Calculated properties

Formula & Symmetry & Case & Method & Remark & Result \\
\hline
wurtzite zinc(II) oxide & - & F in an interstitial position, using elemental reference phases for the atomic chemical potentials & HSE06 hybrid DFT & a lower state may be missing; not checked against measurements & E$_{form}$ (E$_F$ at midgap) 0.22 eV; lowest-formation-energy charge state at midgap -1 e; E$_f$(q = 0, E$_F$ = E$_{VBM}$) 0.63 eV; E$_f$(q = -1, E$_F$ = E$_{VBM}$) 1.50 eV \\
B3 aluminum arsenide & - & substitutional Rh impurity at the Al site, using elemental reference phases for the atomic chemical potentials & r2SCAN with HSE06 band edges & not checked against measurements & E$_{form}$ (E$_F$ at midgap) 2.42 eV; lowest-formation-energy charge state at midgap 0.00 e \\
h-boron nitride & P6$_3$/mmc & substitutional P impurity at the B site, using elemental reference phases for the atomic chemical potentials & r2SCAN+rVV10 with HSE06 band edges & not checked against measurements & E$_{form}$ (E$_F$ at midgap) 3.74 eV; lowest-formation-energy charge state at midgap 0.00 e \\
ZrO2 & Pca21 & Si on Zr's site, with the pure elements as reservoirs & r2SCAN with HSE06 band edges & not checked against measurements & E$_{form}$ (E$_F$ at midgap) 4.61 eV; lowest-formation-energy charge state at midgap 0.00 e \\
HfO2 & P42/nmc & Ca on Hf's site, with the pure elements as reservoirs & HSE06 hybrid DFT & a hybrid suits this metal reservoir poorly; not checked against measurements & E$_{form}$ (E$_F$ at midgap) 2.68 eV; lowest-formation-energy charge state at midgap -2 e; E$_f$(q = 0, E$_F$ = E$_{VBM}$) 6.23 eV; E$_f$(q = -2, E$_F$ = E$_{VBM}$) 9.00 eV \\
Al$_7$BN$_8$ & Cm & P in an interstitial position, ordered alloy, chemical potentials referenced to the elemental phases & HSE06 hybrid DFT & a lower state may be missing; not checked against measurements & E$_{form}$ (E$_F$ at midgap) 3.97 eV; lowest-formation-energy charge state at midgap 3 e; E$_f$(q = +3, E$_F$ = E$_{VBM}$) -3.61 eV; E$_f$(q = +1, E$_F$ = E$_{VBM}$) 1.64 eV; E$_f$(q = 0, E$_F$ = E$_{VBM}$) 4.67 eV; E$_f$(q = -1, E$_F$ = E$_{VBM}$) 7.79 eV \\
wurtzite CdSe & P63mc & interstitial Mg, with the pure elements as reservoirs & r2SCAN+rVV10 with HSE06 band edges & a lower state may be missing; not checked against measurements & E$_{form}$ (E$_F$ at midgap) -1.00 eV; lowest-formation-energy charge state at midgap 2 e \\
sapphire (aluminium oxide) & - & P in an interstitial position, using elemental reference phases for the atomic chemical potentials & rev-vdW-DF2 with HSE06 band edges & a lower state may be missing; not converged with the cell's size; an unsure finite-size correction; not checked against measurements & E$_{form}$ (E$_F$ at midgap) 7.70 eV; lowest-formation-energy charge state at midgap 3 e \\
alpha-quartz silicon dioxide & P3$_2$21 & Pd in an interstitial position, using elemental reference phases for the atomic chemical potentials & HSE06 hybrid DFT & a lower state may be missing; a hybrid suits this metal reservoir poorly; not checked against measurements & E$_{form}$ (E$_F$ at midgap) 3.20 eV; lowest-formation-energy charge state at midgap 1 e; E$_f$(q = +2, E$_F$ = E$_{VBM}$) -1.71 eV; E$_f$(q = +1, E$_F$ = E$_{VBM}$) -0.71 eV; E$_f$(q = 0, E$_F$ = E$_{VBM}$) 3.63 eV; E$_f$(q = -1, E$_F$ = E$_{VBM}$) 10.46 eV \\
HZO (HfZrO$_4$) & P2$_1$ & substitutional Zn impurity at the Hf site, ordered alloy, chemical potentials referenced to the elemental phases & rev-vdW-DF2 with HSE06 band edges & not checked against measurements & E$_{form}$ (E$_F$ at midgap) 6.88 eV; lowest-formation-energy charge state at midgap -2 e \\
tellurium-I & - & H in an interstitial position, using elemental reference phases for the atomic chemical potentials & HSE06 hybrid DFT & an unsure finite-size correction; not checked against measurements & E$_{form}$ (E$_F$ at midgap) 1.07 eV; lowest-formation-energy charge state at midgap 1 e; E$_f$(q = +1, E$_F$ = E$_{VBM}$) 0.71 eV; E$_f$(q = 0, E$_F$ = E$_{VBM}$) 1.27 eV; E$_f$(q = -1, E$_F$ = E$_{VBM}$) 1.86 eV \\
γ-indium monoselenide & R3m & F in an interstitial position, using elemental reference phases for the atomic chemical potentials & HSE06 hybrid DFT & a lower state may be missing; not checked against measurements & E$_{form}$ (E$_F$ at midgap) -2.72 eV; lowest-formation-energy charge state at midgap -1 e; E$_f$(q = -1, E$_F$ = E$_{VBM}$) -2.14 eV \\